Calculations on K replacing Zn in Mg1 O2 Zn1 (Pmc2_1, #26) (chemically ordered alloy) with HSE06 yield a nearest-neighbour distance dNN of K (neighbour: O), charge +1 of 2.38 Å, an off-center distance of the K dopant, charge state +1 of 0.15 Å, a nearest-neighbour distance dNN of K (neighbour: O), charge 0 of 2.38 Å, an off-center distance of the K dopant, charge state 0 of 0.16 Å, a nearest-neighbour distance dNN of K (neighbour: O), charge -1 of 2.39 Å and an off-center distance of the K dopant, charge state -1 of 0.03 Å.